DFT results

MgZnO2 [R-3m] by r2SCAN meta-GGA -> volume 9.5 A^3/atom
trigonal Li2IBr [P3m1, No. 156] by HSE06 hybrid DFT -> computed lowest direct bandgap 5.12 eV, crystallographic density D_x 3.17 g/cm^3, E_hull (compound itself excluded from the hull) 12 meV/atom
tetragonal Cd2Ni6CN [P4/mmm, No. 123] by r2SCAN meta-GGA -> magnetic moment per atom 0.00 Bohr magnetons per atom
monoclinic AuCuS4 [P21/m, No. 11] by r²SCAN+rVV10 -> volume 18.9 A^3/atom
orthorhombic UZnRbTe3 [Cmcm, No. 63] by r2SCAN meta-GGA -> crystallographic density D_x 5.81 g/cm^3, E_hull (compound itself excluded from the hull) 6 meV/atom, atomization energy per atom 3.47 eV per atom
tetragonal FeNiCs2O4 [I-4, No. 82] by r²SCAN+U -> formation energy per atom -1.47 eV per atom
orthorhombic CuNi2B [Cmcm, No. 63] by r2SCAN meta-GGA -> formation energy per atom -0.13 eV per atom
Mn3AsTe2 [R-3m] by r2SCAN meta-GGA -> volume 21.9 A^3/atom
Er2Al3C4 [P63/mmc] by r2SCAN meta-GGA -> crystallographic density D_x 6.56 g/cm^3, E_hull (compound itself excluded from the hull) 91 meV/atom, N(E_F) 0.23 per eV per atom
monoclinic SiHIF2 [P21, No. 4] by r²SCAN+D4 -> formation energy per atom -1.78 eV per atom
rhombohedral ZrSrN2 [R-3m, No. 166] by rev-vdW-DF2 -> magnetic moment per atom 0.00 Bohr magnetons per atom
monoclinic HgCsSF [C2/m, No. 12] by HSE06 hybrid DFT -> computed band gap 3.70 eV
tetragonal Hg2GeSe4 [I-4, No. 82] by HSEsol -> computed band gap 1.21 eV; vs experiment: band gap = 1.17 eV (low-temperature tetragonal)
GeNb2O6 [Cc] by r2SCAN meta-GGA -> volume 12.7 A^3/atom
K2MnO3 [Cmcm] by r²SCAN+U -> crystallographic density D_x 3.31 g/cm^3; vs experiment: K2MnO3 (phase not stated): density = 3.071 g/cm³ (298 K)
orthorhombic NiCeSi2 [Cmcm, No. 63] by r2SCAN meta-GGA -> volume 17.1 A^3/atom